Computed values

triclinic Ge₄S₃Se [P1̄, #2], Mo interstitial defect, an ordered alloy
functional: r2SCAN+rVV10
remark: this charge state isn't settled
molybdenum Bader net charge at a total defect charge of +3: 1.18 e